MgIrAuZn intermetallic [No. 47], gold-197 Mössbauer spectra / DFT (r2SCAN) / quadrupole splitting (QS) at the Au site: 3.64 mm/s / EFG V_zz (Au): 34.3 ×10²¹ V/m² / asymmetry parameter η of the Au EFG tensor: 0.07
NiAuF (nickel gold fluoride) [No. 31], gold-197 Mössbauer spectra / DFT (r2SCAN) / quadrupole splitting (QS) at the Au site: 2.52 mm/s / EFG V_zz (Au): 23.5 ×10²¹ V/m² / asymmetry parameter η of the Au EFG tensor: 0.23